According to r²SCAN, AgLi4I5 (R3m) has a hole mass (harmonic mean over directions) of 0.780 m_e.

At the GGA-PBEsol level, Al3Ga4N7 (R3m) shows a hole mass (harmonic mean over directions) of 0.589 m_e, a shear modulus (Hill average) of 110.6 GPa, a Young's modulus (Hill average) of 278.9 GPa, an elastic constant C11 of 376.5 GPa and an elastic constant C12 of 119.0 GPa.

At the r²SCAN level, SbAlF6 (R-3) (remark: doubtful) shows a hole mass (harmonic mean over directions) of 3.800 m_e.

According to DFT-LDA, MgCd2Zn3S6 (P3m1) has a hole mass (harmonic mean over directions) of 0.511 m_e.

According to r²SCAN, Li4SrN2 (I41/amd) has a hole mass (harmonic mean over directions) of 4.131 m_e.

At the r²SCAN+SOC level, TlKRb2Cl4 (P2/m) (remark: doubtful) shows a hole mass (harmonic mean over directions) of 1.979 m_e.

At the GGA-PBEsol level, RhIr3Ti4Sb4 (P-43m) shows a hole mass (harmonic mean over directions) of 0.611 m_e, a shear modulus (Hill average) of 66.43 GPa, a Young's modulus (Hill average) of 176.2 GPa, a highest zone-centre vibration of the computed cell of 280.9 cm⁻¹, an energy of mixing from TiRhSb and TiIrSb in the F-43m structure of -0.033 meV/atom and a Poisson's ratio (Hill average) of 0.326.

According to r²SCAN, MgAg2SiTe4 (I-42m) has a hole mass (harmonic mean over directions) of 0.286 m_e.

At the mBJ level, PtCa2Se (R-3m) (remark: doubtful) shows a hole mass (harmonic mean over directions) of 0.432 m_e.

According to r²SCAN, VCsOBrCl3 (P1) (remark: doubtful) has a hole mass (harmonic mean over directions) of 3.021 m_e.

At the AM05 level, AlFrO2 (Fd-3m) (remark: doubtful) shows a hole mass (harmonic mean over directions) of 1.661 m_e.

At the r²SCAN level, Zn3MgCsP3 (Pmm2) shows a hole mass (harmonic mean over directions) of 0.453 m_e.

According to rVV10, Ge2F2IBr (Cc) has a hole mass (harmonic mean over directions) of 1.223 m_e, a shear modulus (Hill average) of 9.15 GPa, a Young's modulus (Hill average) of 23.17 GPa, a highest zone-centre vibration of the computed cell of 423.1 cm⁻¹ and a Poisson's ratio (Hill average) of 0.266.

According to GGA-PBEsol, CsAsH2 (Cm) (remark: doubtful) has a hole mass (harmonic mean over directions) of 1.105 m_e.

According to PBEsol+SOC, RhKS2 (P-3m1) has a hole mass (harmonic mean over directions) of 1.312 m_e.

At the GGA-PBEsol level, Mg2KCsAs2 (P4mm) shows a hole mass (harmonic mean over directions) of 0.586 m_e, a shear modulus (Hill average) of 15.01 GPa, a Young's modulus (Hill average) of 36.72 GPa, an elastic constant C11 of 62.76 GPa and an elastic constant C12 of 7.46 GPa.

At the r²SCAN+D3(BJ)-ATM level, Al4CaSrO8 (F-43m) shows a hole mass (harmonic mean over directions) of 2.434 m_e.

According to GGA-PBEsol, Sr2MnSnO6 (I4/m) (remark: doubtful) has a hole mass (harmonic mean over directions) of 2.570 m_e.

According to r²SCAN+D3(BJ)-ATM, Lu2Ba3O6 (I4/mmm) has a hole mass (harmonic mean over directions) of 1.560 m_e.

According to mBJ, ZnCdMgO3 (P3m1) has a hole mass (harmonic mean over directions) of 1.325 m_e.

At the DFT-LDA level, SnSi4C5 (I-4) shows a hole mass (harmonic mean over directions) of 0.486 m_e.

According to WC, BaAg2SiS2Te2 (C2) has a hole mass (harmonic mean over directions) of 0.448 m_e.

According to DFT-LDA, HfSc2MgO6 (R3) (remark: doubtful) has a hole mass (harmonic mean over directions) of 2.532 m_e.

At the MGGAC level, bismuth orthoniobate (BiNbO4) (Cmc2_1) shows a hole mass (harmonic mean over directions) of 1.750 m_e.

According to GGA-PBEsol, Ba2GeS2Se2 (P2_1/m) has a hole mass (harmonic mean over directions) of 0.553 m_e, a shear modulus (Hill average) of 16.66 GPa, a Young's modulus (Hill average) of 42.62 GPa, a highest zone-centre vibration of the computed cell of 388.9 cm⁻¹, a Poisson's ratio (Hill average) of 0.279 and a longitudinal speed of sound in a polycrystal of 3.371 km/s.

According to GGA-PBEsol, Bi2SrS4 (Cmcm) (remark: doubtful) has a hole mass (harmonic mean over directions) of 0.326 m_e.

At the r²SCAN+D3(BJ) level, ScGaGe2O7 (C2) (remark: doubtful) shows a hole mass (harmonic mean over directions) of 1.513 m_e.

At the r²SCAN+D3(BJ) level, Na2CdSiSe4 (I-4) shows a hole mass (harmonic mean over directions) of 1.081 m_e.

According to HSE, Nb2KCsO6 (R3m) (remark: doubtful) has a hole mass (harmonic mean over directions) of 2.087 m_e.

According to PBEsol+D3(BJ), RbKCs2S2 (P-4m2) has a hole mass (harmonic mean over directions) of 1.925 m_e.

At the HSE level, CsAg2YCl6 (R-3) (remark: doubtful) shows a hole mass (harmonic mean over directions) of 3.012 m_e.

According to WC, HgMg3O4 (P3m1) (remark: doubtful: the gap is so narrow that the bands may be inverted) has a hole mass (harmonic mean over directions) of 0.645 m_e.